r2SCAN and r2SCAN+rVV10 gives 1T-HfS2 [P-3m1] a static dielectric constant κ of 25.3. Experiment gives it a static permittivity of 23.1 (in the basal plane, infrared reflectivity).